DFT-r2SCAN run on am-InGaZnO4, O atom (bonded to 2 In, 1 Ga and 1 Zn; 3.02 Å from the defect) at an O vacancy holding one H (charge -1; as H on metal; the missing O was bonded to 1 Ga and 3 Zn; nearest metals Zn at 1.8 Å, Zn at 1.9 Å, Zn at 2.0 Å, Ga at 3.0 Å and In at 3.3 Å) (remark: not checked against measurements; a learned potential made the glass; it may ionize in a larger cell; metals trap two of the electrons, and in HSE06 such forms are almost never as stable as charge +1; without the cell's charged background, about 0.2 eV higher per unit of positive charge; with the core hole its sign may differ) finished: initial-state O 1s binding-energy shift (relative to its element's mean in the defect-free film) = 0.33 eV, initial-state O 1s binding-energy shift (relative to the same atom without the defect) = -0.05 eV